the first transition state in the aqueous cleavage of the Si-Cl bond of Si(SiH3)3-Cl (a cluster model of silicon after a halogen's etch) by acid hydrolysis with H3O⁺ (4 further explicit waters, etchant at 1 mol/L, associative path; at this point: Si-O forms) was studied in ωB97M-V/SMD//B3LYP-D4, where its Si-Cl Wiberg bond order (bond to the leaving group) equals 0.63, its intrinsic atomic orbital charge on the central Si equals 0.26 e, its intrinsic atomic orbital charge on the leaving Cl equals -0.49 e and its Si-O Wiberg bond order (forming bond) equals 0.17.